Task: estimate the r²SCAN ΔSCF on r²SCAN+rVV10 geometries result for a C atom (bonded to H and 2 N) of intact adsorbed imidazole on SiO2 (amorphous, 4.1 surface F per nm²) (coverage 0.69 per nm²) (remark: its lab check passed, but had no case like this; one small patch, and a learned potential made the glass; the surface is metastable, as it has a lower form).
Answer: C 1s core-electron binding energy (CEBE) from the adsorbate-free substrate's vacuum level on a scale anchored to one measured line 293.35 eV